Ga-Zn-O in the amorphous phase (Ga:Zn at. ratio 5:1), Ga atom (bonded to 4 O; 2.47 Å from the defect) at an O vacancy holding one H (charge +1; as H on metal; the missing O was bonded to 3 Ga; nearest metals Ga at 1.7 Å, Ga at 2.3 Å, Ga at 2.5 Å, Ga at 2.9 Å and Ga at 3.3 Å) by LAK on r²SCAN geometries (remark: such values missed their lab check; a learned potential made the glass) → gallium-71 quadrupolar coupling C_Q 20.9 MHz
In-Zn-O in the amorphous phase (In:Zn at. ratio 1:2), O atom (bonded to 3 In and 1 Zn at 2.02 to 2.26 Å), pristine, quenched model 3 by r²SCAN with semicore states (remark: such values missed their lab check; a learned potential made the glass) → ¹⁷O NMR quadrupolar coupling parameter C_Q -2.68 MHz
interfacial Ga in the Cu(111)/Ti-TiN(111) coincidence interface (Ti-terminated TiN), Γ = 1/0.66 atoms/nm², 4:3 interface supercell, twisted by 30°, TiN lattice strained -2.4% and -2.4% by GGA-PBEsol (remark: not checked against measurements; an idealized interface, with no sites tried inside the TiN) → ΔE_seg for the most stable segregation site, bulk Cu substitutional reference (negative = attractive) -0.29 eV
the reaction CH3OH* → CH3* + OH* on Ir(111) precovered with 7.8 CO per nm², 1.03 nm² cell by optB88-vdW//rev-vdW-DF2 (remark: the same calculation in rev-vdW-DF2 missed its lab check on clean surfaces' barriers; the layer rearranges into a higher form than its reference, and a lower one may exist; a lower path, on which other bonds change too, may exist) → reaction barrier measured from the adsorbed reactant 2.19 eV, reverse barrier referenced to the products adsorbed separately 1.83 eV, transition-state level on the energy profile, with the gas-phase reactant as zero 1.73 eV, difference in gas-referenced transition-state energy between the covered and clean surfaces (covered − clean) 0.32 eV